formula, symmetry, theory, energy of mixing from Pt3Si and Pt3Ge in the C2/m structure [meV/atom]
ordered Pt3Si0.5Ge0.5, Cm, PET-OMat-S (machine-learned potential), 3.083